Calculated properties

Calculations on LaZnAl (C2/m) with r2SCAN yield an average volume per atom of 23.1 Å³/atom.

Calculations on MgNi3B (Pm-3m) with r2SCAN (remark: the magnetic order is undecided) yield a magnetic moment of 0.11 μB/atom.